Calculated properties

## Ti3As3Te in #217
PBEsol results
density: 6.20 g/cm³
energy above competing phases: 104 meV/atom
states at Fermi level: 0.61 per eV per atom

## AuAgRh2Ti3 in #65
r2SCAN results
density: 9.80 g/cm³
energy above competing phases: 56 meV/atom
cohesive energy: 5.01 eV/atom
states at Fermi level: 0.66 per eV per atom

## GeTa2O6 in #9
r²SCAN+rVV10 results
density: 7.72 g/cm³
energy above competing phases: 37 meV/atom
cohesive energy: 6.92 eV/atom

## GaCu23BiAs7S32 in #111
r²SCANh results
density: 4.60 g/cm³

## MoO3 (molybdenum trioxide) in #173
r2SCAN results
density: 3.99 g/cm³
energy above competing phases: 8 meV/atom
cohesive energy: 5.60 eV/atom
expt.: MoO3 (orthorhombic, Pnma): density 4.69 g/cm³, cohesive energy 2136 kJ/mol (atomization energy at 0 K)

## SrZrGeO5 in C2/c
r2SCAN results
density: 4.87 g/cm³
energy above competing phases: -6 meV/atom
cohesive energy: 6.18 eV/atom

## ZrO2 (zirconia) in #62
r2SCAN results
density: 4.74 g/cm³
energy above competing phases: 144 meV/atom
cohesive energy: 7.39 eV/atom
expt.: ZrO2 (phase not stated): density 5.75 g/cm³ (293 K), cohesive energy 7.573 eV per atom (heats of formation)

## W4TaC5 in #194
r2SCAN results
density: 15.25 g/cm³
energy above competing phases: 99 meV/atom
cohesive energy: 7.97 eV/atom
states at Fermi level: 0.21 per eV per atom

## WNi6Sb in P21/m
r2SCAN results
density: 11.32 g/cm³
energy above competing phases: 45 meV/atom
cohesive energy: 4.86 eV/atom
states at Fermi level: 0.65 per eV per atom

## Ga39Nb11Mg2O4 in #65
r2SCAN results
density: 7.41 g/cm³
energy above competing phases: 166 meV/atom
cohesive energy: 3.96 eV/atom
states at Fermi level: 0.30 per eV per atom

## ordered CdTe0.8S0.2 in #160
r²SCAN+rVV10 results
density: 5.62 g/cm³
energy above competing phases: 32 meV/atom
cohesive energy: 2.50 eV/atom

## W3Al2Li2TeO16 in #1
r2SCAN results
density: 6.79 g/cm³
energy above competing phases: 40 meV/atom
cohesive energy: 5.75 eV/atom

## Cu4AcCa in #71
r2SCAN results
density: 6.84 g/cm³
cohesive energy: 3.66 eV/atom
states at Fermi level: 0.489 per eV per atom

## AlZn6Mg8CuTe16 in #121
r2SCAN results
density: 4.55 g/cm³
energy above competing phases: 31 meV/atom
cohesive energy: 2.84 eV/atom

## Sn2Th3Ca4As8 in #166
r²SCAN+rVV10 results
density: 6.15 g/cm³
cohesive energy: 4.79 eV/atom
states at Fermi level: 0.102 per eV per atom

## Ga5AlB6O18 in #147
r2SCAN results
density: 4.77 g/cm³
energy above competing phases: 1 meV/atom
cohesive energy: 5.98 eV/atom

## Ti6C5F in P-3m1
r2SCAN results
density: 4.79 g/cm³
cohesive energy: 6.76 eV/atom
states at Fermi level: 0.44 per eV per atom

## RbF (rubidium fluoride) in #221
r2SCAN results
density: 4.51 g/cm³
energy above competing phases: 52 meV/atom
cohesive energy: 3.63 eV/atom
expt.: RbF (Fm-3m): cohesive energy 171 kcal/mol, or 3.71 eV per atom; RbF (halite type, Fm-3m): density 3.86 g/cm³

## Sc2RhTe6 in P-31m
r²SCAN+D4 results
density: 6.10 g/cm³
energy above competing phases: 179 meV/atom
states at Fermi level: 0.52 per eV per atom

## Bi2O3 (bismuth oxide) in #5
r2SCAN results
density: 8.52 g/cm³
energy above competing phases: 38 meV/atom
cohesive energy: 3.86 eV/atom
expt.: Bi2O3 (P21/c): cohesive energy 1735.6 kJ/mol (298 K, standard enthalpy of atomisation); Bi2O3 (bismite, P21/c): density 9200 kg/m³ (298 K)

## Zr3CN2 in #194
r2SCAN results
density: 7.00 g/cm³
energy above competing phases: 22 meV/atom
cohesive energy: 7.36 eV/atom
states at Fermi level: 0.16 per eV per atom

## TlGa3(BO3)4 in P2/c
r²SCAN+rVV10 results
density: 5.85 g/cm³
energy above competing phases: 39 meV/atom
cohesive energy: 5.75 eV/atom

## ordered Ga0.25Al0.75N in #31
r²SCAN+rVV10 results
density: 4.05 g/cm³
energy above competing phases: 2 meV/atom
cohesive energy: 5.62 eV/atom

## B6N5 in #12
r2SCAN results
density: 2.10 g/cm³
energy above competing phases: 118 meV/atom
cohesive energy: 6.69 eV/atom
states at Fermi level: 0.03 per eV per atom

## Be2Os2SiP in #5
r2SCAN results
density: 11.18 g/cm³
cohesive energy: 5.61 eV/atom
states at Fermi level: 0.443 per eV per atom

## ordered WGe1.5Si0.5 in #99
r2SCAN results
density: 11.60 g/cm³
energy above competing phases: 113 meV/atom
cohesive energy: 5.34 eV/atom
states at Fermi level: 0.13 per eV per atom

## Li48TcO22N in Pm
r2SCAN results
density: 2.30 g/cm³
energy above competing phases: 190 meV/atom
cohesive energy: 3.73 eV/atom

## SnMnFe2 in #63
r2SCAN results
density: 8.08 g/cm³
energy above competing phases: 72 meV/atom
cohesive energy: 3.90 eV/atom
states at Fermi level: 0.78 per eV per atom

## Sr23SiO24 in Cm
r2SCAN results
density: 4.87 g/cm³
energy above competing phases: 82 meV/atom

## WScC2 in #62
r2SCAN results
density: 8.97 g/cm³
energy above competing phases: 49 meV/atom
cohesive energy: 7.23 eV/atom
states at Fermi level: 0.30 per eV per atom

## Ga6Ag7Te13 in #20
r2SCAN results
density: 5.89 g/cm³
energy above competing phases: 12 meV/atom
cohesive energy: 2.87 eV/atom
states at Fermi level: 0.17 per eV per atom

## Ti3MnN4 in #221
r2SCAN results
density: 5.60 g/cm³
energy above competing phases: 5 meV/atom
cohesive energy: 6.16 eV/atom
states at Fermi level: 0.38 per eV per atom